First-principles data

Y$_4$Ag$_3$Sn (I4/mmm, no. 139) | r²SCAN | real permittivity ε′ at 633 nm: -1.1 | imaginary part of the dielectric constant at a wavelength of 633 nm: 14
Y$_6$GeSe$_3$S$_2$ (C2/m, no. 12) | r²SCAN | real permittivity ε′ at 633 nm: 0.40 | imaginary part of the dielectric constant at a wavelength of 633 nm: 2.8
YZrRu$_2$ (P4/mmm, no. 123) | r²SCAN | real permittivity ε′ at 633 nm: -0.18 | imaginary part of the dielectric constant at a wavelength of 633 nm: 18
Ta2RuPd6 (C2/m) | r²SCAN | real permittivity ε′ at 633 nm: 1.9 | imaginary part of the dielectric constant at a wavelength of 633 nm: 26
Sr$_2$PtAg (P4/mmm, no. 123) | r²SCAN | real permittivity ε′ at 633 nm: -0.26 | imaginary part of the dielectric constant at a wavelength of 633 nm: 17
LaSc$_3$Al$_8$ (R3m, no. 160) | r²SCAN | real permittivity ε′ at 633 nm: -3.5 | imaginary part of the dielectric constant at a wavelength of 633 nm: 32
HfRhCu (Cmcm, no. 63) | r²SCAN | real permittivity ε′ at 633 nm: -1.7 | imaginary part of the dielectric constant at a wavelength of 633 nm: 20
Mn$_2$WSi (Fm$\bar{3}$m, no. 225) | r²SCAN | real permittivity ε′ at 633 nm: 44 | imaginary part of the dielectric constant at a wavelength of 633 nm: 37
LaMg$_2$PtGa (I4mm, no. 107) | r²SCAN | real permittivity ε′ at 633 nm: -11 | imaginary part of the dielectric constant at a wavelength of 633 nm: 15
CaMgIr (Pnma, no. 62) | r²SCAN | real permittivity ε′ at 633 nm: -0.99 | imaginary part of the dielectric constant at a wavelength of 633 nm: 19
Y$_4$NiAg (F$\bar{4}$3m, no. 216) | r²SCAN | real permittivity ε′ at 633 nm: 1.9 | imaginary part of the dielectric constant at a wavelength of 633 nm: 22
Sb$_4$PTe$_7$ (P$\bar{3}$m1, no. 164) | r2SCAN+rVV10 | real permittivity ε′ at 633 nm: -20 | imaginary part of the dielectric constant at a wavelength of 633 nm: 46